Calculated properties

## tetragonal MgSn<sub>5</sub>O<sub>6</sub> (space group P4mm), +1.5% biaxial strain in the (001) plane
vdW-DF-cx results
conduction-band effective mass: 0.37 mₑ

## MgHg2ZnO4 (space group Pmmm), at 8 GPa
DFT-PBE results
cell volume per atom: 12 Å³/atom

## cubic CeB<sub>6</sub> (cerium hexaboride) (space group Pm-3m)
DFT-PBE results
softest optical mode frequency at q = 0 (negative if unstable): 173.0 cm^-1

## trigonal ordered In<sub>0.5</sub>Ga<sub>0.5</sub>P<sub>0.5</sub>As<sub>0.5</sub> (space group P3m1), +1.5% uniaxial strain along [0001]
HSE06@PBE results
computed smallest valence-to-conduction band gap at the same k-point: 0.934 eV

## monoclinic PtNiAu<sub>2</sub> (space group P2/m)
MACE-MPA-0 (machine-learned potential) results
formation energy from the elements: 0.1 eV/atom

## LaTaO4 (space group Cmc21), -3.6% biaxial strain in the (001) plane, other dimensions held
MACE-MPA-0 (machine-learned potential) results
E(ε) − E(0): 40.40 meV per atom
mean biaxial stress (tension positive): -14.07 GPa

## Cs5NaSe3 (space group P-62m)
PET-OMAD-S (machine-learned potential) results
remark: without LO-TO splitting
highest-frequency Γ mode without LO–TO splitting: 226 cm^-1

## cubic CaTi<sub>2</sub>GeO<sub>6</sub> (space group Fm-3m), at 6 GPa
DFT-PBEsol results
conduction-band effective mass: 0.54 mₑ